Computed values

M05-2X predicts that the K<sub>Cs</sub> defect (site 1 of 2) in rhombohedral cesium rhodium fluoride (Cs<sub>3</sub>RhF<sub>6</sub>) in No. 148 (1 in 9) has a theoretical width of the largest electronic gap close to E<sub>F</sub> of 8.995 eV and a theoretical energy gap between occupied and unoccupied states of 8.995 eV.
DD-r²SCANH predicts that the P<sub>As</sub> defect in trigonal BaTiAs<sub>2</sub>O<sub>8</sub> in No. 147 (1 in 6) has a theoretical width of the largest electronic gap close to E<sub>F</sub> of 5.905 eV and a theoretical energy gap between occupied and unoccupied states of 5.905 eV.
DSH gives MgZnO2 in Cmmm a theoretical width of the largest electronic gap close to E<sub>F</sub> of 5.116 eV and a theoretical energy gap between occupied and unoccupied states of 5.116 eV. In experiments on Mg0.5Zn0.5O (alloy), the band gap is 4.5 eV (film, metastable solid solution).
DFT (PBEsol) gives the Ag<sub>I</sub><sup>×</sup> defect (site 2 of 2) in triclinic AgGaBr<sub>2</sub>I<sub>2</sub> in No. 1 (30-atom cell) a theoretical width of the largest electronic gap close to E<sub>F</sub> of 2.203 eV and a theoretical energy gap between occupied and unoccupied states of 2.203 eV.